antiperovskite Ca3BiN (Pm-3m) / r²SCAN / splitting of the top two valence bands 0.00 eV
rhombohedral PaHTeS (R3m) / r²SCAN+rVV10 / splitting of the top two valence bands 0.17 eV
orthorhombic Rb4AuH3 (Pmmm) / r²SCAN+rVV10 / splitting of the top two valence bands 0.12 eV
calomel (mercury monochloride) / r²SCAN+rVV10 / splitting of the top two valence bands 0.73 eV
rhombohedral Ba6Ca6Mg(CO3)13 (R3) / r²SCAN / splitting of the top two valence bands 0.15 eV
monoclinic Ag3PdSc3O8 (C2/m) / r²SCAN / splitting of the top two valence bands 0.00 eV
monoclinic Mo2O3(PO4)2 (P2_1/m) / r²SCAN / splitting of the top two valence bands 0.28 eV
MgCdTe2 (Pm) / r²SCAN+rVV10 / splitting of the top two valence bands 0.01 eV
monoclinic C9H5N3 (P2_1/c) / r²SCAN+rVV10 / splitting of the top two valence bands 0.00 eV
orthorhombic LiLaCd2O4 (Cmcm) / r²SCAN / splitting of the top two valence bands 0.00 eV
monoclinic dibarium germanate (P2_1/m) / r²SCAN / splitting of the top two valence bands 0.05 eV
tetragonal ordered MgSn0.5Si0.5P2 (I-4) / r²SCAN / splitting of the top two valence bands 0.02 eV
triclinic C40H32N2O4 (P-1) / r²SCAN+rVV10 / splitting of the top two valence bands 0.02 eV
monoclinic K3LaEr2S6 (C2/m) / r²SCAN+rVV10 / splitting of the top two valence bands 0.00 eV
monoclinic Cs2BeO2 (P2_1/c) / r²SCAN / splitting of the top two valence bands 0.00 eV
monoclinic Rb2NaGaI4 (P2/m) / r²SCAN+rVV10 / splitting of the top two valence bands 0.86 eV
Lu3BiO3 (C2/m) / r²SCAN / splitting of the top two valence bands 0.13 eV
tetragonal KSbBr2F4 (P4_2/m) / r²SCAN / splitting of the top two valence bands 0.00 eV
CsCaPSe4 (P21/m) / r²SCAN+rVV10 / splitting of the top two valence bands 0.06 eV
monoclinic Tl2ZrI4Br2 (C2/m) / r²SCAN+rVV10 / splitting of the top two valence bands 0.10 eV
triclinic K2Ga2O(PO4)2 (P-1) / r²SCAN / splitting of the top two valence bands 0.01 eV
orthorhombic SrSn2Se4 (I222) / r²SCAN+rVV10 / splitting of the top two valence bands 0.88 eV
monoclinic niobium(V) fluoride (C2/m) / r²SCAN+rVV10 / splitting of the top two valence bands 0.00 eV
C10H14N8O2 (P-1) / r²SCAN+rVV10 / splitting of the top two valence bands 0.83 eV
C6H5N5 (Cc) / r²SCAN+rVV10 / splitting of the top two valence bands 0.00 eV
ZrSiO4 (I41/amd) / r²SCAN / splitting of the top two valence bands 0.16 eV
monoclinic silver plumbite (C2/c) / r²SCAN / splitting of the top two valence bands 0.13 eV
CH5FO4PSc (P212121) / r²SCAN+rVV10 / splitting of the top two valence bands 0.00 eV
C9H10N2O5 (P-1) / r²SCAN+rVV10 / splitting of the top two valence bands 0.01 eV
Rb2ZnSnCl6 (P1) / r²SCAN+rVV10 / splitting of the top two valence bands 1.25 eV
Pb4Zr3TiO12 (Cm) / r²SCAN / splitting of the top two valence bands 0.00 eV
BaYCuSe3 (Cmcm) / r²SCAN+rVV10 / splitting of the top two valence bands 0.02 eV